Calculated properties

the reaction Si(CH3)(N(C(CH3)(NCH3))(CH3))* → SiN(C(CH3)(NCH3))(CH3)* + CH3* on Ru(0001) / RPBE//rev-vdW-DF2 (remark: not checked against measurements) / reaction energy (each species adsorbed separately): 0.60 eV
amorphous SiO2 film surface with an areal OH density of 4.1/nm², reaction O-H* + SiH3Me → O-SiH2Me* + H2 (SiH3Me = methylsilane), lateral cell area: 1.45 nm² / HSE06-D3(BJ)//r²SCAN+rVV10 (remark: not checked against measurements; one patch of a glass that a learned potential made; the slab has a lower form) / reaction energy (from the separated reactants to the adsorbed products): -1.13 eV / reaction energy (from the separated reactants to the separated products): -1.07 eV / desorption energy of the gaseous product: 0.06 eV
bare Mo(110), reaction Ru(EtCp)2 → Ru(EtCp)* + EtCp* (Ru(EtCp)2 = bis(ethylcyclopentadienyl)ruthenium) at a full inhibitor layer of 3-hexyne (bound by hexyne → C6H9* + ½ H2; 3.3 per nm²), less one molecule per cell,, 1.54 nm² cell / rev-vdW-DF2//r²SCAN+rVV10 (remark: not checked against measurements; a spectator ligand has slipped on or left its metal; the inhibitors move aside, over an unknown barrier) / reaction energy (from the separated reactants to the adsorbed products): 0.99 eV
the reaction AlH(CH3)I* → AlHI* + CH3* on Al-terminated θ-CuAl2(001) / r²SCAN+rVV10//rev-vdW-DF2 (remark: this method puts whole depositions too far uphill) / reaction energy (each species adsorbed separately): 0.36 eV